A-type Y2O3 (P-3m1), +1% biaxial strain in the (0001) plane by PET-OMat-S (machine-learned potential) => strain energy per atom 2.262 meV atom⁻¹, mean in-plane normal stress in the tension-positive convention 2.606 GPa
spinel MgGa2O4 (Fd-3m), -2% biaxial strain in the (001) plane by PBEsol => strain energy per atom 5.812 meV atom⁻¹, mean in-plane normal stress in the tension-positive convention -4.369 GPa
AlIn<sub>2</sub>N<sub>5</sub>Y<sub>2</sub> (R-3m), +1% isotropic strain within the (0001) plane by PET-OMAD-S (machine-learned potential) => strain energy per atom 2.841 meV atom⁻¹, mean in-plane normal stress in the tension-positive convention 3.619 GPa
Co<sub>5</sub>Ru (P2/m), under uniaxial strain of -1% in the [010] direction by SevenNet-0 (machine-learned potential) => strain energy per atom 0.476 meV atom⁻¹, applied uniaxial stress (σ > 0 for tension) -1.393 GPa
Pb<sub>3</sub>Se<sub>2</sub>Te (Immm), under uniaxial strain of -1.6% in the [010] direction by PET-OMat-S (machine-learned potential) => strain energy per atom 2.650 meV atom⁻¹, applied uniaxial stress (σ > 0 for tension) -1.716 GPa
SrCa3Hg2Sn2 (P-4m2), +3% uniaxial strain along [001] by PET-MAD-S 1.6 (machine-learned potential) => strain energy per atom 6.651 meV atom⁻¹, applied uniaxial stress (σ > 0 for tension) 2.426 GPa
GeNiPtSi (Pmn2<sub>1</sub>), sheared by +1.5% between the [100] and [010] axes by LDA (remark: doubtful: it includes the strain energy of another functional's geometry) => strain energy per atom 0.746 meV atom⁻¹
ZrGeSi4N8 (Pm), -2.4% biaxial strain in the (001) plane by PBE => strain energy per atom 15.03 meV atom⁻¹, mean in-plane normal stress in the tension-positive convention -8.469 GPa
O<sub>2</sub>Si (C222<sub>1</sub>), under uniaxial strain of +1% in the [001] direction by PBEsol => strain energy per atom 0.112 meV atom⁻¹, applied uniaxial stress (σ > 0 for tension) 0.442 GPa
Hf<sub>3</sub>S<sub>2</sub>Se<sub>2</sub>Te<sub>2</sub>, ultrathin sheet, -0.5% equibiaxial in-plane strain by PBEsol => strain energy per atom 0.560 meV atom⁻¹, average in-plane stress (tensile positive) -0.374 N/m
O<sub>6</sub>Si<sub>2</sub>Zr (C222), under uniaxial strain of -2% in the [100] direction by PET-OMAD-S (machine-learned potential) => strain energy per atom 2.035 meV atom⁻¹, applied uniaxial stress (σ > 0 for tension) -1.830 GPa
F<sub>12</sub>GaRb<sub>4</sub>V (P-3m1), under uniaxial strain of +3% in the [0001] direction by PET-MAD-S 1.6 (machine-learned potential) => strain energy per atom 0.909 meV atom⁻¹, applied uniaxial stress (σ > 0 for tension) 0.552 GPa